Simulation summary

PdNi (R-3m), started as R-3m by LDA → net moment 0.50 μB/atom
Ga2MnO4 (Fd-3m) by LAK → net moment 0.00 μB/atom
FeSn3O2F10 (C2/m) by r²SCAN → net moment 0.28 μB/atom
FeO (P4_2/mmc), lattice parameters set to CuO values by optB88-vdW → net moment 1.33 μB/atom